First-principles data

Y2Ni3ZnGa4 [P-4m2], neutral Ni vacancy defect (5-fold site), supercell size: 30 atoms, reference: pure elements; r²SCAN; E_form: 0.96 eV